DFT results

Within transition-state theory on HSE06-D3(BJ) on r²SCAN+rVV10 geometries, one H2 molecule on free-standing monolayer h-BN with a ten-atom hole (two fused rings) whose 8 rim atoms each carry one H (the relaxed defect's two sides differ, and one is called the upper) (remark: not checked against measurements; rough, by a factor of ten or more; no tunnelling) is found to have a log10 of the permeation rate per pore in s⁻¹ from the gas at 1 bar and 25 °C of 5.8 and a log10 of the permeation rate per pore in s⁻¹ from the gas at 1 bar and 400 °C of 7.1. an isolated CH4 molecule on unsupported graphene with a V_10 pore (two fused hexagons removed) terminated by 8 H atoms, one per edge atom was studied in transition-state theory on r²SCAN+rVV10 (remark: not checked against measurements; rough, by a factor of ten or more; no tunnelling), where its log10 of the permeation rate per pore in s⁻¹ from the gas at 1 bar and 25 °C equals -1.9, its per-pore permeation prefactor as log₁₀(A/s⁻¹), from the free gas at 25 °C and 1 bar equals 5.4, its log10 of the permeation rate per pore in s⁻¹ from the gas at 1 bar and 400 °C equals 3.0 and its per-pore permeation prefactor as log₁₀(A/s⁻¹), from the free gas at 400 °C and 1 bar equals 6.2.